We ran DFT (r2SCAN) on LuFe2GeC (space group Cmcm) and found that its energy relative to competing phases is 22 meV/atom and its DOS at EF is 0.26 per eV per atom.

We ran r2SCAN+rVV10 on Cu3AlAs2 (space group Cm) and found that its energy relative to competing phases is 34 meV/atom.

We ran DFT (r2SCAN) on HgMnS2 (space group R3m) and found that its energy relative to competing phases is 36 meV/atom.

When Sc2ZrTaN5 (space group P-1) is calculated with DFT (r2SCAN), the energy relative to competing phases is 29 meV/atom and the cohesive energy is 6.86 eV/atom.

We ran DFT (r2SCAN) on LaTi4Pd2 (space group P4/nmm) and found that its energy relative to competing phases is 150 meV/atom, its cohesive energy is 4.70 eV/atom and its DOS at EF is 0.98 per eV per atom.

We ran DFT (r2SCAN) on Fe4Ge3 (space group P-3m1) and found that its energy relative to competing phases is 46 meV/atom, its cohesive energy is 4.34 eV/atom and its DOS at EF is 0.48 per eV per atom.

We ran DFT (r2SCAN) on Si3BN5 (space group R-3) and found that its energy relative to competing phases is 127 meV/atom and its cohesive energy is 6.08 eV/atom.

We ran r2SCAN+rVV10 on C21N (space group P-1) and found that its energy relative to competing phases is 42 meV/atom and its DOS at EF is 0.01 per eV per atom.